Computed values

When the In-Ga compound InGa2 (I4/mmm) (uniaxial [100] strain of +2%) is calculated with PET-MAD-S 1.6 (machine-learned potential), the cell volume per atom is 20.7 Å^3/atom.
We ran PET-OMat-S (machine-learned potential) on the Mn-Ni compound Mn7Ni (Im-3m) and found that its cell volume per atom is 11.7 Å^3/atom.
When Ag2AlGaTe4 (silver aluminum gallium telluride) (Pc) is calculated with GAM, the cell volume per atom is 33.7 Å^3/atom.
We ran MS1 on Sc6O (P-31m) (-1.2% biaxial strain in the (0001) plane) and found that its cell volume per atom is 21.0 Å^3/atom.
When the Ta-W-Mn compound Ta5WMn4 (P4/mmm) (P = 12 GPa) is calculated with LDA, the theoretical bandgap energy is 0.00 eV.
When BeHg3S4 (beryllium mercury sulfide) (P-43m) (P = 1 GPa) is calculated with PET-OMat-S (machine-learned potential), the cell volume per atom is 22.8 Å^3/atom.
In the lab, La2O3 (C-form, Ia-3) shows an optical gap of 5.6 eV (film, onset of strong absorption, UV absorption edge). When A-type La2O3 is calculated with GW (G0W0@PBE), the theoretical smallest valence-to-conduction band gap at the same k-point is 5.786 eV.
We ran SevenNet-0 (machine-learned potential) on the Ti-Nb-Pd compound TiNb3Pd12 (P-3m1) (remark: without LO-TO splitting) and found that its highest Γ-point phonon frequency is 194 1/cm.
When InGa5Te3Se3 (Cm) is calculated with HLE17, the electron band mass is 0.33 m_0.
When YTaNi2Sn2 (R3m) is calculated with GW (G0W0@PBE) (remark: doubtful: the step to a band edge, which was taken from another method's bands, may not hold here), the theoretical bandgap energy is 0.73 eV.
When the Co-Ag-Cu compound CoAg3Cu2 (C2/m) (120° spiral magnetic order) is calculated with PBEsol, the magnetization M is 0.00 μ_B/atom.
We ran TASK on CuZrF6 (P-1) and found that its highest spin moment of any atom is 0.848 Bohr magnetons.